compound; symmetry; system; functional; remark; result
AuAlWO6; P21/m; -; r2SCAN; -; calculated bandgap 1.68 eV
NaLaAu2As2; Pnnm; -; r2SCAN; -; "mass per unit volume 8.45 g/cm^3; ΔE vs. competing phases -9 meV atom⁻¹; cohesive energy (E_coh) 3.80 eV/atom; N(E_F) 0.04 per eV per atom"
Ir3BSb; C2, no. 5; -; r2SCAN+rVV10; -; net magnetization 0.00 Bohr magnetons per atom
Ta7Si2N10; P6_3/mmc, no. 194; -; r2SCAN; the magnetic order is undecided; net magnetization 0.03 Bohr magnetons per atom
Sn2Si; C222_1, no. 20; -; r2SCAN; -; enthalpy of formation 0.15 eV/atom
Nb5ZnGa3; P6_3/mcm, no. 193; no spin; r2SCAN+rVV10; -; "modulus of rigidity 89.2 GPa; tensile modulus 229 GPa"
W2Be3Si; P6_3/mmc, no. 194; -; r2SCAN; -; "excess of occupied over unoccupied states in the immediate vicinity of E_F -4 %; electronic density of states N(E) just above or just below E_F, whichever is smaller 0.27 per eV per atom"
CrB-type YCo; -; double counting: fixed, bands: r2scan, kelvin: 600; r2SCAN+DMFT at 600 K with a fixed double counting; -; magnetic-ion PDOS normalized to the total DOS at the poorer DMFT gap edge (0 when the gap is absent or determined by a wide band) 0.00 %
Pd3Sn4; Ibam; no spin; r2SCAN; -; "mass per unit volume 9.24 g/cm^3; cohesive energy (E_coh) 3.96 eV/atom; N(E_F) 0.417 per eV per atom"
Fe2Ni5Cu; P4/mmm; -; r2SCAN; -; incompressibility 204 GPa
ThVO3; Pnma, no. 62; double counting: following, bands: r2scan, kelvin: 600; r2SCAN+DMFT at 600 K; -; magnetic-ion PDOS normalized to the total DOS at the poorer DMFT gap edge (0 when the gap is absent or determined by a wide band) 56 %
Li9Ca2AlNF13; I4/mmm, no. 139; -; HSE06; -; calculated smallest direct band-gap energy E_g,dir 4.36 eV